DFT results

DFT (r2SCAN) gives YScNi₄ (space group F-43m, no. 216) an absorption cross section per particle volume (C_abs/V) for a small sphere immersed in water, 400 to 700 nm of 16 μm²/μm³ and an absorption cross section per particle volume (C_abs/V) for a small sphere immersed in water, 700 to 1350 nm of 3.7 μm²/μm³.
DFT (r2SCAN) predicts that CaLaCu₃ (space group Cmcm, no. 63) has an absorption cross section per particle volume (C_abs/V) for a small sphere immersed in water, 400 to 700 nm of 30 μm²/μm³ and an absorption cross section per particle volume (C_abs/V) for a small sphere immersed in water, 700 to 1350 nm of 4.0 μm²/μm³.
DFT (r2SCAN) predicts that Ti₃VC₂Sb₂ (space group P3m1, no. 156) has an absorption cross section per particle volume (C_abs/V) for a small sphere immersed in water, 400 to 700 nm of 16 μm²/μm³ and an absorption cross section per particle volume (C_abs/V) for a small sphere immersed in water, 700 to 1350 nm of 5.0 μm²/μm³.
DFT (r2SCAN) gives WCrRuPt (space group Pmmm, no. 47) an absorption cross section per particle volume (C_abs/V) for a small sphere immersed in water, 400 to 700 nm of 8.6 μm²/μm³ and an absorption cross section per particle volume (C_abs/V) for a small sphere immersed in water, 700 to 1350 nm of 2.6 μm²/μm³.